Relaxed structures from a DFT study of the etch step (*O)2(*SiF)SiF + F(g) → (*O)2SiF2 + *SiF• (F• breaking the Si-Si dimer bond; O inserted in two of its back bonds) on Si(100)-(2×1), with one F on each dimer atom

They can include metastable forms and reference structures, such as a clean host or a free molecule. Learned potentials proposed many of the starting structures, and made any amorphous part.

A slab (F9H16O2Si56), relaxed in r2SCAN+rVV10 with the first 32 atoms held:
83
Lattice="10.8715 0 0 0 10.8715 0 0 0 25" pbc="T T F"
H 0.806 0.806 6.004
H 6.24 0.804 6
H 1.912 1.912 6.004
H 7.35 1.914 6
H 3.523 3.523 6.004
H 8.957 3.522 6
H 4.63 4.63 6.004
H 10.068 4.632 6
H 0.804 6.24 6
H 6.241 6.241 6.004
H 1.914 7.35 6
H 7.348 7.348 6.004
H 3.522 8.957 6
H 8.959 8.959 6.004
H 4.632 10.068 6
H 10.066 10.066 6.004
Si 0 0 6.927
Si 5.436 0 6.927
Si 2.718 2.718 6.927
Si 8.154 2.718 6.927
Si 0 5.436 6.927
Si 5.436 5.436 6.927
Si 2.718 8.154 6.927
Si 8.154 8.154 6.927
Si 4.077 1.359 8.286
Si 9.513 1.359 8.286
Si 1.359 4.077 8.286
Si 6.795 4.077 8.286
Si 4.077 6.795 8.286
Si 9.513 6.795 8.286
Si 1.359 9.513 8.286
Si 6.795 9.513 8.286
Si 8.124 0.027 9.641
Si 5.44 2.711 9.642
Si 10.855 2.74 9.64
Si 2.706 5.449 9.649
Si 8.165 5.422 9.647
Si 0.039 8.116 9.643
Si 5.421 8.17 9.644
Si 2.737 10.856 9.646
Si 1.365 1.373 10.935
Si 9.52 9.502 10.887
Si 4.065 4.071 10.958
Si 6.783 6.791 10.952
Si 6.771 1.377 11.06
Si 9.511 4.079 11.058
Si 1.379 6.78 11.089
Si 4.079 9.506 11.062
Si 8.183 8.157 12.238
Si 0.005 10.855 12.218
Si 2.715 2.715 12.307
Si 5.407 5.437 12.293
Si 8.129 2.739 12.446
Si 5.417 0.012 12.46
Si 0.007 5.411 12.473
Si 2.732 8.173 12.493
Si 9.49 1.227 13.637
Si 6.748 4.162 13.741
Si 9.507 6.878 13.709
Si 6.932 9.537 13.665
Si 1.323 9.629 13.694
Si 3.992 1.384 13.767
Si 1.237 3.834 13.759
Si 4.299 6.916 13.762
Si 7.702 5.988 14.937
Si 6.115 7.798 14.905
Si 10.426 8.7 14.929
Si 8.683 10.36 14.921
Si 0.281 2.071 14.955
Si 5.08 3.09 15.031
O 1.962 4.473 15.086
O 3.762 6.198 15.142
Si 2.305 0.842 15.402
Si 3.442 4.709 15.695
F 5.755 2.438 16.328
F 10.611 2.657 16.345
F 2.417 10.403 16.312
F 8.077 5.585 16.437
F 5.674 8.177 16.394
F 10.793 8.273 16.423
F 8.284 10.783 16.41
F 2.797 1.931 16.512
F 3.382 4.766 17.262

A slab (F9H16O2Si56, net moment 1 μB), relaxed in r2SCAN+rVV10 with the first 32 atoms held:
83
Lattice="10.8715 0 0 0 10.8715 0 0 0 25" pbc="T T F"
H 0.806 0.806 6.004
H 6.24 0.804 6
H 1.912 1.912 6.004
H 7.35 1.914 6
H 3.523 3.523 6.004
H 8.957 3.522 6
H 4.63 4.63 6.004
H 10.068 4.632 6
H 0.804 6.24 6
H 6.241 6.241 6.004
H 1.914 7.35 6
H 7.348 7.348 6.004
H 3.522 8.957 6
H 8.959 8.959 6.004
H 4.632 10.068 6
H 10.066 10.066 6.004
Si 0 0 6.927
Si 5.436 0 6.927
Si 2.718 2.718 6.927
Si 8.154 2.718 6.927
Si 0 5.436 6.927
Si 5.436 5.436 6.927
Si 2.718 8.154 6.927
Si 8.154 8.154 6.927
Si 4.077 1.359 8.286
Si 9.513 1.359 8.286
Si 1.359 4.077 8.286
Si 6.795 4.077 8.286
Si 4.077 6.795 8.286
Si 9.513 6.795 8.286
Si 1.359 9.513 8.286
Si 6.795 9.513 8.286
Si 8.131 0.021 9.646
Si 5.455 2.709 9.643
Si 10.855 2.74 9.636
Si 2.7 5.454 9.639
Si 0.028 8.126 9.643
Si 5.432 8.152 9.644
Si 2.733 10.858 9.615
Si 8.15 5.426 9.675
Si 1.344 1.333 10.911
Si 4.073 4.083 10.937
Si 9.504 9.493 10.921
Si 6.731 6.762 11.021
Si 4.103 9.543 11.002
Si 6.795 1.38 11.067
Si 9.541 4.091 11.068
Si 1.383 6.795 11.073
Si 10.843 0 12.249
Si 2.741 2.668 12.207
Si 8.171 8.125 12.269
Si 8.151 2.76 12.443
Si 5.293 5.431 12.403
Si 2.743 8.232 12.386
Si 5.438 10.868 12.434
Si 0.051 5.425 12.487
Si 9.504 1.287 13.702
Si 4.007 1.382 13.711
Si 1.374 3.833 13.673
Si 6.743 4.157 13.745
Si 9.5 6.841 13.749
Si 6.911 9.508 13.69
Si 1.304 9.573 13.685
Si 4.166 7.028 13.809
O 2.449 4.346 14.836
Si 2.195 0.472 14.924
Si 0.423 2.112 14.904
Si 6.078 7.754 14.939
Si 10.389 8.68 14.915
Si 8.675 10.369 14.923
Si 5.412 2.722 15.036
Si 7.693 5.954 14.951
O 3.208 6.756 15.14
F 6.417 1.693 15.773
Si 2.495 5.544 15.9
F 1.035 5.942 16.319
F 2.603 0.078 16.422
F 0.108 2.628 16.391
F 5.676 8.13 16.444
F 10.763 8.41 16.447
F 8.051 5.549 16.458
F 8.352 10.683 16.456
F 3.286 5.114 17.177

A slab (F9H16O2Si56, net moment 1 μB), relaxed in r2SCAN+rVV10 with the first 32 atoms held:
83
Lattice="10.8715 0 0 0 10.8715 0 0 0 25" pbc="T T F"
H 0.806 0.806 6.004
H 6.24 0.804 6
H 1.912 1.912 6.004
H 7.35 1.914 6
H 3.523 3.523 6.004
H 8.957 3.522 6
H 4.63 4.63 6.004
H 10.068 4.632 6
H 0.804 6.24 6
H 6.241 6.241 6.004
H 1.914 7.35 6
H 7.348 7.348 6.004
H 3.522 8.957 6
H 8.959 8.959 6.004
H 4.632 10.068 6
H 10.066 10.066 6.004
Si 0 0 6.927
Si 5.436 0 6.927
Si 2.718 2.718 6.927
Si 8.154 2.718 6.927
Si 0 5.436 6.927
Si 5.436 5.436 6.927
Si 2.718 8.154 6.927
Si 8.154 8.154 6.927
Si 4.077 1.359 8.286
Si 9.513 1.359 8.286
Si 1.359 4.077 8.286
Si 6.795 4.077 8.286
Si 4.077 6.795 8.286
Si 9.513 6.795 8.286
Si 1.359 9.513 8.286
Si 6.795 9.513 8.286
Si 8.131 0.021 9.646
Si 5.455 2.708 9.643
Si 10.855 2.74 9.636
Si 2.701 5.453 9.64
Si 0.028 8.126 9.643
Si 5.432 8.153 9.644
Si 2.733 10.859 9.616
Si 8.15 5.426 9.675
Si 1.344 1.336 10.914
Si 4.073 4.082 10.938
Si 9.504 9.493 10.919
Si 6.732 6.762 11.02
Si 4.103 9.543 11.002
Si 6.795 1.38 11.067
Si 9.542 4.091 11.068
Si 1.383 6.795 11.073
Si 10.843 -0.001 12.248
Si 2.742 2.673 12.213
Si 8.171 8.126 12.268
Si 8.152 2.76 12.441
Si 5.296 5.431 12.401
Si 2.743 8.232 12.384
Si 5.437 10.868 12.435
Si 0.051 5.425 12.488
Si 9.501 1.284 13.7
Si 4.008 1.382 13.714
Si 1.369 3.833 13.681
Si 6.744 4.157 13.746
Si 9.499 6.842 13.748
Si 6.909 9.507 13.69
Si 1.304 9.573 13.684
Si 4.167 7.026 13.805
Si 2.195 0.471 14.925
Si 0.417 2.106 14.905
O 2.427 4.341 14.858
Si 6.076 7.752 14.939
Si 10.388 8.68 14.914
Si 8.672 10.368 14.922
Si 5.413 2.724 15.038
Si 7.694 5.953 14.952
O 3.204 6.751 15.13
F 6.416 1.701 15.785
Si 2.508 5.544 15.914
F 2.599 0.075 16.423
F 0.098 2.616 16.392
F 1.066 5.955 16.374
F 5.672 8.128 16.443
F 10.762 8.409 16.445
F 8.055 5.551 16.458
F 8.349 10.683 16.455
F 3.335 5.113 17.168

A slab (F9H16O2Si56, net moment 1 μB), relaxed in r2SCAN+rVV10 with the first 32 atoms held:
83
Lattice="10.8715 0 0 0 10.8715 0 0 0 25" pbc="T T F"
H 0.806 0.806 6.004
H 6.24 0.804 6
H 1.912 1.912 6.004
H 7.35 1.914 6
H 3.523 3.523 6.004
H 8.958 3.522 6
H 4.63 4.63 6.004
H 10.068 4.632 6
H 0.804 6.24 6
H 6.241 6.241 6.004
H 7.348 7.348 6.004
H 1.914 7.35 6
H 3.522 8.958 6
H 8.959 8.959 6.004
H 4.632 10.068 6
H 10.066 10.066 6.004
Si 0 0 6.927
Si 5.436 0 6.927
Si 2.718 2.718 6.927
Si 8.154 2.718 6.927
Si 0 5.436 6.927
Si 5.436 5.436 6.927
Si 2.718 8.154 6.927
Si 8.154 8.154 6.927
Si 4.077 1.359 8.286
Si 9.513 1.359 8.286
Si 1.359 4.077 8.286
Si 6.795 4.077 8.286
Si 4.077 6.795 8.286
Si 9.513 6.795 8.286
Si 1.359 9.513 8.286
Si 6.795 9.513 8.286
Si 8.132 0.023 9.646
Si 0.002 2.722 9.644
Si 5.445 2.699 9.643
Si 8.166 5.421 9.616
Si 2.701 5.453 9.64
Si 0.028 8.126 9.643
Si 5.414 8.17 9.637
Si 2.728 0.003 9.675
Si 4.072 4.081 10.938
Si 6.817 6.809 10.915
Si 9.533 9.521 10.919
Si 1.392 1.422 11.02
Si 9.482 4.051 11.001
Si 6.774 1.359 11.067
Si 1.36 6.771 11.073
Si 4.064 9.483 11.068
Si 5.481 5.413 12.215
Si 8.155 8.182 12.247
Si 0.028 10.855 12.267
Si 5.395 0.002 12.441
Si 8.157 2.717 12.434
Si 2.724 2.858 12.401
Si 10.793 5.411 12.382
Si 2.729 8.103 12.489
Si 9.52 1.245 13.689
Si 3.999 1.412 13.745
Si 6.772 4.146 13.714
Si 4.321 6.785 13.685
Si 9.454 6.85 13.683
Si 1.314 9.528 13.747
Si 6.872 9.524 13.699
Si 1.128 3.988 13.802
Si 0.403 2.079 14.937
O 3.815 5.727 14.864
Si 7.685 5.959 14.924
Si 6.049 7.737 14.905
Si 10.348 8.638 14.913
Si 8.659 10.353 14.921
Si 2.202 0.462 14.951
Si 5.43 2.744 15.039
O 1.402 4.957 15.123
F 6.453 1.743 15.787
Si 2.614 5.631 15.92
F 0.027 2.485 16.442
F 8.08 5.554 16.422
F 2.208 7.064 16.411
F 5.541 8.057 16.393
F 10.623 8.262 16.443
F 2.603 0.101 16.458
F 8.343 10.676 16.454
F 3.044 4.776 17.155

A slab (F9H16O2Si56), relaxed in r2SCAN+rVV10 with the first 32 atoms held:
83
Lattice="10.8715 0 0 0 10.8715 0 0 0 27.5" pbc="T T F"
H 0.806 0.806 6.004
H 6.24 0.804 6
H 1.912 1.912 6.004
H 7.35 1.914 6
H 3.523 3.523 6.004
H 8.957 3.522 6
H 4.63 4.63 6.004
H 10.068 4.632 6
H 0.804 6.24 6
H 6.241 6.241 6.004
H 1.914 7.35 6
H 7.348 7.348 6.004
H 3.522 8.957 6
H 8.959 8.959 6.004
H 4.632 10.068 6
H 10.066 10.066 6.004
Si 0 0 6.927
Si 5.436 0 6.927
Si 2.718 2.718 6.927
Si 8.154 2.718 6.927
Si 0 5.436 6.927
Si 5.436 5.436 6.927
Si 2.718 8.154 6.927
Si 8.154 8.154 6.927
Si 4.077 1.359 8.286
Si 9.513 1.359 8.286
Si 1.359 4.077 8.286
Si 6.795 4.077 8.286
Si 4.077 6.795 8.286
Si 9.513 6.795 8.286
Si 1.359 9.513 8.286
Si 6.795 9.513 8.286
Si 8.124 0.027 9.641
Si 5.44 2.711 9.642
Si 10.855 2.74 9.64
Si 2.705 5.449 9.649
Si 8.165 5.422 9.647
Si 0.039 8.115 9.643
Si 5.421 8.17 9.644
Si 2.737 10.856 9.646
Si 1.365 1.373 10.935
Si 9.52 9.502 10.887
Si 4.065 4.071 10.958
Si 6.783 6.791 10.952
Si 6.771 1.377 11.06
Si 9.511 4.079 11.058
Si 1.379 6.78 11.089
Si 4.079 9.506 11.062
Si 8.183 8.157 12.238
Si 0.005 10.855 12.218
Si 2.715 2.715 12.307
Si 5.407 5.437 12.293
Si 8.129 2.739 12.447
Si 5.417 0.012 12.46
Si 0.007 5.411 12.473
Si 2.732 8.172 12.493
Si 9.49 1.226 13.637
Si 6.747 4.162 13.742
Si 9.507 6.877 13.709
Si 6.932 9.537 13.665
Si 1.323 9.629 13.694
Si 3.992 1.384 13.766
Si 1.236 3.834 13.76
Si 4.3 6.917 13.762
Si 7.702 5.988 14.937
Si 6.116 7.797 14.905
Si 10.426 8.7 14.929
Si 8.683 10.36 14.921
Si 0.282 2.071 14.956
Si 5.08 3.089 15.032
O 1.962 4.472 15.087
O 3.762 6.198 15.142
Si 2.306 0.841 15.402
Si 3.441 4.709 15.695
F 5.755 2.438 16.328
F 10.611 2.656 16.345
F 2.418 10.402 16.312
F 8.077 5.585 16.437
F 5.674 8.177 16.394
F 10.793 8.273 16.423
F 8.284 10.783 16.41
F 2.797 1.932 16.511
F 3.383 4.766 17.262

A slab (F9H16O2Si56, net moment 1 μB), relaxed in r2SCAN+rVV10 with the first 32 atoms held:
83
Lattice="10.8715 0 0 0 10.8715 0 0 0 27.5" pbc="T T F"
H 0.806 0.806 6.004
H 6.24 0.804 6
H 1.912 1.912 6.004
H 7.35 1.914 6
H 3.523 3.523 6.004
H 8.957 3.522 6
H 4.63 4.63 6.004
H 10.068 4.632 6
H 0.804 6.24 6
H 6.241 6.241 6.004
H 1.914 7.35 6
H 7.348 7.348 6.004
H 3.522 8.957 6
H 8.959 8.959 6.004
H 4.632 10.068 6
H 10.066 10.066 6.004
Si 0 0 6.927
Si 5.436 0 6.927
Si 2.718 2.718 6.927
Si 8.154 2.718 6.927
Si 0 5.436 6.927
Si 5.436 5.436 6.927
Si 2.718 8.154 6.927
Si 8.154 8.154 6.927
Si 4.077 1.359 8.286
Si 9.513 1.359 8.286
Si 1.359 4.077 8.286
Si 6.795 4.077 8.286
Si 4.077 6.795 8.286
Si 9.513 6.795 8.286
Si 1.359 9.513 8.286
Si 6.795 9.513 8.286
Si 8.131 0.021 9.646
Si 5.455 2.708 9.643
Si 10.855 2.74 9.636
Si 2.701 5.453 9.64
Si 0.028 8.126 9.643
Si 5.432 8.153 9.644
Si 2.733 10.859 9.616
Si 8.15 5.426 9.675
Si 1.344 1.336 10.914
Si 4.073 4.082 10.938
Si 9.504 9.493 10.919
Si 6.732 6.762 11.02
Si 4.103 9.543 11.002
Si 6.795 1.38 11.067
Si 9.542 4.091 11.068
Si 1.383 6.795 11.073
Si 10.843 -0.001 12.248
Si 2.742 2.673 12.213
Si 8.171 8.126 12.268
Si 8.152 2.76 12.441
Si 5.296 5.431 12.402
Si 2.743 8.232 12.384
Si 5.437 10.868 12.435
Si 0.051 5.425 12.488
Si 9.501 1.284 13.7
Si 4.008 1.382 13.714
Si 1.369 3.833 13.681
Si 6.744 4.157 13.746
Si 9.5 6.842 13.748
Si 6.909 9.507 13.69
Si 1.304 9.573 13.684
Si 4.167 7.026 13.805
Si 2.195 0.471 14.925
Si 0.417 2.106 14.905
O 2.427 4.342 14.858
Si 6.076 7.752 14.938
Si 10.388 8.68 14.914
Si 8.672 10.368 14.922
Si 5.413 2.724 15.039
Si 7.694 5.953 14.952
O 3.204 6.751 15.13
F 6.416 1.701 15.785
Si 2.508 5.544 15.914
F 2.599 0.075 16.423
F 0.098 2.616 16.392
F 1.066 5.955 16.374
F 5.672 8.128 16.443
F 10.762 8.409 16.445
F 8.055 5.551 16.458
F 8.349 10.683 16.455
F 3.334 5.113 17.168

A slab (F9H16O2Si56, net moment 1 μB), relaxed in r2SCAN+rVV10 with the first 32 atoms held:
83
Lattice="10.8715 0 0 0 10.8715 0 0 0 27.5" pbc="T T F"
H 0.806 0.806 6.004
H 6.24 0.804 6
H 1.912 1.912 6.004
H 7.35 1.914 6
H 3.523 3.523 6.004
H 8.958 3.522 6
H 4.63 4.63 6.004
H 10.068 4.632 6
H 0.804 6.24 6
H 6.241 6.241 6.004
H 7.348 7.348 6.004
H 1.914 7.35 6
H 3.522 8.958 6
H 8.959 8.959 6.004
H 4.632 10.068 6
H 10.066 10.066 6.004
Si 0 0 6.927
Si 5.436 0 6.927
Si 2.718 2.718 6.927
Si 8.154 2.718 6.927
Si 0 5.436 6.927
Si 5.436 5.436 6.927
Si 2.718 8.154 6.927
Si 8.154 8.154 6.927
Si 4.077 1.359 8.286
Si 9.513 1.359 8.286
Si 1.359 4.077 8.286
Si 6.795 4.077 8.286
Si 4.077 6.795 8.286
Si 9.513 6.795 8.286
Si 1.359 9.513 8.286
Si 6.795 9.513 8.286
Si 8.132 0.023 9.646
Si 0.002 2.722 9.644
Si 5.445 2.699 9.643
Si 8.166 5.421 9.616
Si 2.701 5.453 9.64
Si 0.028 8.126 9.643
Si 5.414 8.17 9.637
Si 2.728 0.003 9.675
Si 4.072 4.081 10.938
Si 6.817 6.809 10.915
Si 9.533 9.521 10.919
Si 1.392 1.422 11.02
Si 9.482 4.051 11.001
Si 6.774 1.359 11.067
Si 1.36 6.771 11.073
Si 4.064 9.483 11.069
Si 5.481 5.413 12.215
Si 8.155 8.182 12.247
Si 0.027 10.855 12.267
Si 5.395 0.002 12.441
Si 8.157 2.717 12.434
Si 2.724 2.858 12.401
Si 10.793 5.411 12.382
Si 2.729 8.102 12.49
Si 9.52 1.245 13.689
Si 3.999 1.412 13.745
Si 6.772 4.146 13.714
Si 4.321 6.785 13.685
Si 9.454 6.85 13.683
Si 1.314 9.528 13.747
Si 6.872 9.524 13.699
Si 1.128 3.988 13.802
Si 0.403 2.08 14.937
O 3.815 5.728 14.865
Si 7.685 5.959 14.924
Si 6.049 7.737 14.905
Si 10.348 8.638 14.913
Si 8.659 10.353 14.921
Si 2.202 0.462 14.951
Si 5.43 2.744 15.039
O 1.402 4.957 15.123
F 6.454 1.743 15.787
Si 2.614 5.63 15.92
F 0.027 2.485 16.442
F 8.08 5.554 16.422
F 2.208 7.062 16.414
F 5.542 8.057 16.393
F 10.623 8.262 16.443
F 2.603 0.101 16.458
F 8.343 10.676 16.454
F 3.044 4.773 17.154

A slab (F9H16O2Si56, net moment 1 μB), relaxed in r2SCAN+rVV10 with the first 32 atoms held:
83
Lattice="10.8715 0 0 0 10.8715 0 0 0 27.5" pbc="T T F"
H 0.806 0.806 6.004
H 6.24 0.804 6
H 1.912 1.912 6.004
H 7.35 1.914 6
H 3.523 3.523 6.004
H 8.957 3.522 6
H 4.63 4.63 6.004
H 10.068 4.632 6
H 0.804 6.24 6
H 6.241 6.241 6.004
H 1.914 7.35 6
H 7.348 7.348 6.004
H 3.522 8.957 6
H 8.959 8.959 6.004
H 4.632 10.068 6
H 10.066 10.066 6.004
Si 0 0 6.927
Si 5.436 0 6.927
Si 2.718 2.718 6.927
Si 8.154 2.718 6.927
Si 0 5.436 6.927
Si 5.436 5.436 6.927
Si 2.718 8.154 6.927
Si 8.154 8.154 6.927
Si 4.077 1.359 8.286
Si 9.513 1.359 8.286
Si 1.359 4.077 8.286
Si 6.795 4.077 8.286
Si 4.077 6.795 8.286
Si 9.513 6.795 8.286
Si 1.359 9.513 8.286
Si 6.795 9.513 8.286
Si 2.726 0.004 9.646
Si 8.132 0.021 9.642
Si 5.448 2.706 9.641
Si 10.863 2.733 9.641
Si 2.705 5.448 9.642
Si 8.15 5.427 9.648
Si 0.035 8.118 9.638
Si 5.421 8.162 9.641
Si 4.076 4.078 10.947
Si 9.524 9.5 10.902
Si 1.375 1.395 10.977
Si 9.509 4.077 11.031
Si 6.758 6.777 10.978
Si 4.077 9.518 11.028
Si 6.783 1.37 11.059
Si 1.376 6.778 11.073
Si 8.171 8.149 12.239
Si 0.004 10.854 12.238
Si 2.739 2.775 12.339
Si 5.376 5.415 12.34
Si 8.156 2.735 12.428
Si 10.86 5.414 12.435
Si 2.739 8.169 12.431
Si 5.419 10.869 12.428
Si 9.505 1.246 13.663
Si 4.014 1.382 13.743
Si 6.771 4.141 13.743
Si 9.478 6.845 13.706
Si 1.308 9.547 13.704
Si 6.906 9.518 13.663
Si 1.22 3.9 13.767
Si 4.25 6.937 13.766
Si 2.194 0.456 14.935
Si 0.389 2.053 14.903
Si 7.698 5.959 14.936
Si 6.099 7.763 14.903
Si 10.364 8.662 14.908
Si 8.658 10.366 14.9
Si 5.248 2.906 15.006
O 3.511 6.443 15.147
O 1.73 4.623 15.151
Si 2.64 5.516 16.103
F 5.937 2.219 16.276
F 2.584 0.07 16.439
F 0.015 2.492 16.398
F 8.083 5.569 16.439
F 5.66 8.137 16.399
F 10.709 8.318 16.43
F 8.274 10.75 16.405
F 3.556 4.62 17.013
F 1.755 6.385 17.05

A slab (F9H16O2Si56, net moment 1 μB), relaxed in r2SCAN+rVV10 with the first 32 atoms held:
83
Lattice="10.8715 0 0 0 10.8715 0 0 0 27.5" pbc="T T F"
H 0.806 0.806 6.004
H 6.24 0.804 6
H 1.912 1.912 6.004
H 7.35 1.914 6
H 3.523 3.523 6.004
H 8.957 3.522 6
H 4.63 4.63 6.004
H 10.068 4.632 6
H 0.804 6.24 6
H 6.241 6.241 6.004
H 1.914 7.35 6
H 7.348 7.348 6.004
H 3.522 8.957 6
H 8.959 8.959 6.004
H 4.632 10.068 6
H 10.066 10.066 6.004
Si 0 0 6.927
Si 5.436 0 6.927
Si 2.718 2.718 6.927
Si 8.154 2.718 6.927
Si 0 5.436 6.927
Si 5.436 5.436 6.927
Si 2.718 8.154 6.927
Si 8.154 8.154 6.927
Si 4.077 1.359 8.286
Si 9.513 1.359 8.286
Si 1.359 4.077 8.286
Si 6.795 4.077 8.286
Si 4.077 6.795 8.286
Si 9.513 6.795 8.286
Si 1.359 9.513 8.286
Si 6.795 9.513 8.286
Si 8.131 0.021 9.645
Si 5.455 2.708 9.642
Si 10.855 2.74 9.637
Si 2.7 5.454 9.639
Si 0.028 8.125 9.643
Si 5.432 8.153 9.644
Si 2.733 10.859 9.616
Si 8.15 5.426 9.675
Si 1.344 1.335 10.914
Si 4.073 4.082 10.936
Si 9.505 9.492 10.919
Si 6.733 6.763 11.02
Si 4.102 9.543 11.002
Si 6.795 1.379 11.066
Si 9.541 4.092 11.069
Si 1.383 6.794 11.073
Si 2.74 2.673 12.212
Si 10.843 10.87 12.247
Si 8.172 8.126 12.267
Si 8.152 2.758 12.441
Si 5.295 5.431 12.4
Si 2.742 8.231 12.384
Si 5.438 10.867 12.433
Si 0.052 5.425 12.489
Si 9.503 1.283 13.7
Si 4.005 1.379 13.71
Si 1.371 3.833 13.683
Si 6.743 4.158 13.743
Si 9.499 6.841 13.748
Si 6.91 9.506 13.689
Si 1.303 9.571 13.684
Si 4.168 7.026 13.804
Si 2.193 0.469 14.924
Si 0.418 2.107 14.905
O 2.434 4.34 14.858
Si 6.076 7.753 14.937
Si 10.387 8.679 14.914
Si 8.674 10.367 14.921
Si 5.412 2.721 15.029
Si 7.693 5.954 14.951
O 3.205 6.751 15.13
F 6.41 1.701 15.784
Si 2.519 5.54 15.916
F 2.602 0.075 16.422
F 0.1 2.616 16.393
F 1.079 5.947 16.388
F 5.673 8.128 16.442
F 10.762 8.406 16.445
F 8.052 5.548 16.457
F 8.349 10.684 16.453
F 3.356 5.107 17.162
